Calculated properties

Within HSE06+D3, rhombohedral PtN<sub>2</sub>O<sub>2</sub> [R-3m, rhombohedral] (at 1 gigapascals) is found to have a unit-cell parameter a of 3.115 angstrom, a D<sub>calc</sub> of 6.373 g/cc, a nearest-neighbor distance averaged over all atoms of 1.651 angstrom, a shortest Pt nearest-neighbour distance of 2.017 angstrom, a longest center-to-vertex distance in the Pt coordination polyhedron of 2.017 angstrom and a relative volume change of -3.543 %.

tetragonal CaBeSi<sub>2</sub>As<sub>4</sub> [I-4, tetragonal] was studied in PBEsol+D3, where its computed smallest valence-to-conduction band gap at the same k-point equals 0.775 eV.

Within PBEsol, Y2Sc2InN5 [Immm] is found to have an electron effective mass of 0.29 m₀.

Within PET-OMAD-S (machine-learned potential), cubic CaZnAgGa [F-43m, cubic] is found to have an isotropic aggregate V<sub>P</sub> of 3.204 km s⁻¹, a polycrystalline shear wave velocity of 0.902 km s⁻¹ and a Debye characteristic temperature from elastic data of 115.4 K.

Within HSE06, tetragonal ScNiRhSi<sub>2</sub> [I-4m2, tetragonal] is found to have a lowest ω<sub>opt</sub>(Γ) (< 0 if imaginary) of 167.2 cm^-1.

Within r2SCAN, orthorhombic RbKBr<sub>2</sub>F<sub>2</sub> [Cmcm, orthorhombic] (+1.5% isotropic strain within the (100) plane) (remark: without LO-TO splitting) is found to have a maximum zone-center phonon frequency (no LO-TO splitting) of 283 cm^-1.

rhombohedral Mo<sub>3</sub>N [R-3c, rhombohedral] was studied in r2SCAN, where its mean atomic volume equals 13.1 Å³ per atom.

trigonal MgPb<sub>2</sub>Se<sub>3</sub> [P-3m1, trigonal] (+2.4% isotropic strain within the (0001) plane) was studied in LDA (remark: doubtful: the gap is so narrow that the bands may be inverted), where its direction-averaged hole mass m<sub>h</sub> (harmonic mean) equals 0.141 m₀.

Y2Au2In [Cmmm] was studied in WC, where its DOS within ~0.2 eV of E<sub>F</sub> equals 0.650 states/eV per atom.

Within SCAN+rVV10, β-magnesium silver antimonide [P4/nmm, tetragonal] (+1.5% isotropic strain within the (100) plane) is found to have a DOS within ~0.2 eV of E<sub>F</sub> of 0.122 states/eV per atom, an energy difference ΔE with respect to the unstrained lattice of 3.728 meV/atom and an average in-plane stress (tensile positive) of 1.784 GPa.

tetragonal Rh<sub>2</sub>AgGa<sub>3</sub> [P4/mmm, tetragonal] was studied in r2SCAN, where its mean atomic volume equals 14.7 Å³ per atom.

Within PBEsol, tetragonal Cu<sub>2</sub>GaBSe<sub>4</sub> [I-4, tetragonal] is found to have an electron effective mass of 0.10 m₀.

GaAl2P3 [C2221] was studied in GW (G0W0@PBE), where its computed E<sub>g</sub> equals 2.12 eV.

Within TM, scheelite SrWO4 [I41/a] is found to have a mean atomic volume of 14.6 Å³ per atom.

Within PET-OMAD-S (machine-learned potential), rhombohedral Al<sub>4</sub>BNP<sub>4</sub> [R3m, rhombohedral] is found to have a mean atomic volume of 16.4 Å³ per atom.

Hf2B [R3m] was studied in vdW-DF3-opt2, where its DOS within ~0.2 eV of E<sub>F</sub> equals 0.588 states/eV per atom.

Within LDA, CdAlPS [R3m] is found to have a second-order elastic constant C<sub>13</sub> of 51.22 GPa, a second-order elastic constant C<sub>33</sub> of 147.6 GPa, a second-order elastic constant C<sub>44</sub> of 28.05 GPa, a Voigt-Reuss-Hill Poisson ratio ν<sub>VRH</sub> of 0.320, an isotropic aggregate V<sub>P</sub> of 5.606 km s⁻¹ and a polycrystalline shear wave velocity of 2.882 km s⁻¹.

Within PBEsol, MgRuAl [Pmmm] (remark: without LO-TO splitting) is found to have a maximum zone-center phonon frequency (no LO-TO splitting) of 399 cm^-1.

Within HSE06, monoclinic LiTaNb<sub>2</sub>O<sub>8</sub> [Cm, monoclinic] is found to have a computed E<sub>g</sub> of 3.86 eV.

Within r2SCAN, cubic K<sub>2</sub>OsZnC<sub>6</sub>N<sub>6</sub> [Fm-3m, cubic] is found to have a median of the optical transition energies of 8.099 eV.

orthorhombic Ba<sub>2</sub>Te<sub>2</sub>SeS<sub>3</sub> [Fmm2, orthorhombic] was studied in PBEsol, where its mean atomic volume equals 28.0 Å³ per atom.

cubic In<sub>6</sub>LuScO<sub>2</sub> [Fm-3m, cubic] was studied in rMS-RPBEl, where its E<sub>form</sub> equals -0.27 eV per atom.

Within r2SCAN, trigonal MgAu<sub>2</sub>AgAl<sub>2</sub> [P-3m1, trigonal] is found to have a phonon-limited in-plane resistivity ρ<sub>ab</sub> at 300 K of 7.911 μΩ-cm, a phonon-induced electrical resistivity in the c direction at 300 K of 11.06 μΩ-cm, an electron-phonon mass enhancement parameter λ of 0.414 and a mean free path of electrons at 300 K of 13.49 nm.

hexagonal NaAuI<sub>2</sub> [P6<sub>3</sub>/mmc, hexagonal] was studied in r2SCAN, where its computed smallest valence-to-conduction band gap at the same k-point equals 2.970 eV.